Computed values

| compound | space group | theory | incompressibility [GPa] | experimental value |
|---|---|---|---|---|
| ZrCuAl | Imma | DFT (r2SCAN) | 127 | - |
| W4Cr3 | R-3m | SevenNet-0 (machine-learned potential) | 277 | - |
| Mn$_2$NiMg$_3$ | P4/mmm | MACE-MPA-0 (machine-learned potential) | 58 | - |
| fcc zirconium | - | DFT-PBEsol | 96 | Zr (P63/mmc): bulk modulus = 91.1 GPa |